Computed values

rutile MgF2 [P42/mnm, no. 136], (110) surface plane, 9.8 Å film by HSE06@PBE -> E_vac − E_CBM 2.48 eV
GeCrTe3 [R-3], sheet, 2 layers by hybrid DFT (HSE06) -> E_vac − E_CBM 4.29 eV
orthorhombic SrSnO3 [Pnma, no. 62], (001) surface plane, 8.7 Å film by PBE+D3 -> E_vac − E_CBM 4.98 eV
AlN [F-43m], (110) surface, 9.3 Å film by DFT (PBEsol) -> E_vac − E_CBM 3.11 eV [measured: AlN (wurtzite, P63mc): electron affinity = 1.9 eV (298 K)]
CdZnSe2 [Pmc21], (010) surface, 7.2 Å film by DFT-LDA -> E_vac − E_CBM 4.09 eV
MoSeTe [Pnma, no. 62], two-dimensional structure, 3 layers by hybrid DFT (HSE06) -> E_vac − E_CBM 3.76 eV
KO4Cl [Pnma], (001) surface, 7.3 Å film by DFT (PBE) -> E_vac − E_CBM 1.38 eV
rock-salt CaO, (001) surface plane, 7.2 Å film by HSE06@PBE -> E_vac − E_CBM 1.06 eV [measured: CaO (Fm-3m): electron affinity = 1 eV]
wurtzite InAs, (10-10) surface plane, 15.1 Å film by hybrid DFT (HSE06) -> E_vac − E_CBM 4.30 eV [measured: InAs (phase not stated): electron affinity = 4.9 eV (vacuum-cleaved surface)]
AlBN2, (010)-oriented film, about 10 Å thick (on the ordered crystal's own axes), with Sc for the outermost Al by DFT (PBE) -> E_vac − E_CBM 2.03 eV
HfSiC2 [R3m, no. 160], (11-20) surface plane, 6.6 Å film by RPBE -> E_vac − E_CBM 2.80 eV
MgO [Fm-3m, no. 225], (110) surface plane, 14.9 Å film by DFT (PBE) -> E_vac − E_CBM 2.53 eV [measured: MgO (Fm-3m): electron affinity = 0.85 eV]
SnPt2SSe5 [Cm, no. 8], two-dimensional structure, 1 layer by vdW-DF-cx (remark: doubtful) -> E_vac − E_CBM 4.56 eV
ordered Sn0.5Ge0.5Se [Pmc21, no. 26], two-dimensional structure, 1 layer by DFT (PBE) (remark: doubtful) -> E_vac − E_CBM 3.72 eV
MgCdO2 [P4/mmm], (110) surface, 4.6 Å film by HSE06@PBE -> E_vac − E_CBM 3.62 eV
BiSb3Te6 [Cm, no. 8], two-dimensional structure, 2 layers by PBE+D3(BJ) -> E_vac − E_CBM 4.32 eV